DFT results

1. Y3GaAl3P7 in R3m: PET-MAD-S 1.6 (machine-learned potential) lowest zone-center optical phonon frequency (negative if imaginary) -35.31 1/cm
2. Ag2SiSe3 in No. 9: PET-OMat-S+D3(BJ) (machine-learned potential) lowest zone-center optical phonon frequency (negative if imaginary) 36.63 1/cm
3. GeSnSTe in No. 119: PET-OMat-S (machine-learned potential) lowest zone-center optical phonon frequency (negative if imaginary) -150.4 1/cm
4. CaCePd2As2 in No. 164: PET-OMat-S (machine-learned potential) lowest zone-center optical phonon frequency (negative if imaginary) 69.06 1/cm
5. YbCd2P2 in P-3m1: MACE-MPA-0 (machine-learned potential) lowest zone-center optical phonon frequency (negative if imaginary) 83.25 1/cm
6. SrAg2Te2 in No. 139: HISS lowest zone-center optical phonon frequency (negative if imaginary) 55.57 1/cm
7. Hf2Al2NbN5 in No. 166: PET-OMat-S (machine-learned potential) lowest zone-center optical phonon frequency (negative if imaginary) 80.24 1/cm
8. B4P3As in No. 121, -3% axial strain along [001] at fixed cross-section: GGA-PBEsol lowest zone-center optical phonon frequency (negative if imaginary) 250.6 1/cm
9. BaLaP2O8 in No. 164: GGA-PBEsol lowest zone-center optical phonon frequency (negative if imaginary) -42.70 1/cm
10. Cd3Zn3SSe5 in No. 8: MACE-MPA-0 (machine-learned potential) lowest zone-center optical phonon frequency (negative if imaginary) 34.63 1/cm
11. Cd8Ge in No. 139: GGA-PBEsol lowest zone-center optical phonon frequency (negative if imaginary) 44.71 1/cm
12. YNbNi2Sn2 in No. 160: MACE-MPA-0 (machine-learned potential) lowest zone-center optical phonon frequency (negative if imaginary) 98.79 1/cm
13. Mg2Zn5STe6 in Cm: PET-MAD-S 1.6 (machine-learned potential) lowest zone-center optical phonon frequency (negative if imaginary) 30.65 1/cm
14. AgCu3Zn4 in No. 123: PET-OMat-S (machine-learned potential) lowest zone-center optical phonon frequency (negative if imaginary) 83.98 1/cm
15. Ag6Bi2SC4O16 in No. 203: MACE-MPA-0 (machine-learned potential) lowest zone-center optical phonon frequency (negative if imaginary) -86.91 1/cm
16. Ge4Sn2STe5 in P3m1: GGA-PBEsol lowest zone-center optical phonon frequency (negative if imaginary) 33.48 1/cm
17. GdC2 in No. 12: GGA-PBEsol lowest zone-center optical phonon frequency (negative if imaginary) 100.6 1/cm
18. LiRhNiGa in No. 216: DFT-LDA lowest zone-center optical phonon frequency (negative if imaginary) 200.0 1/cm
19. MgSn2ZnTe4 in No. 25: PET-OMAD-S (machine-learned potential) lowest zone-center optical phonon frequency (negative if imaginary) 25.70 1/cm
20. WIr5 in No. 38: PET-MAD-S 1.6 (machine-learned potential) lowest zone-center optical phonon frequency (negative if imaginary) 75.37 1/cm
21. Ni3AgCu2Al2 in No. 47: GGA-PBEsol lowest zone-center optical phonon frequency (negative if imaginary) 116.9 1/cm
22. La2MnIr4As3 in No. 115: SevenNet-l3i5 (machine-learned potential) (remark: not the ground state) lowest zone-center optical phonon frequency (negative if imaginary) 46.64 1/cm
23. Cu4TiPbS4Se2 in Cm: PET-MAD-S 1.6 (machine-learned potential) lowest zone-center optical phonon frequency (negative if imaginary) 47.94 1/cm
24. Fe3Ni5 in No. 65: EAM (force field) lowest zone-center optical phonon frequency (negative if imaginary) 112.8 1/cm